Formula  Symmetry  System  Functional  Electron mobility μe along the most favorable axis, from full electron–phonon matrix elements [cm²/(V s)]  n-type weighted mobility μn(md*/m0)^(3/2) [cm²/(V s)]  Electron momentum relaxation time [fs]  Magnitude of the thermoelectric power α for electron doping of 10¹⁸ cm⁻³ within that model [μV/K]  Relative contribution of acoustic phonons to the resistivity for conduction electrons, to the nearest 5 per cent [%]  Electron density-of-states effective mass (HSE06) [m₀]
Rb2O2  Immm  carriers: electrons  PBEsol, with HSE06's band energies  20  23  7  460  0.00  1.21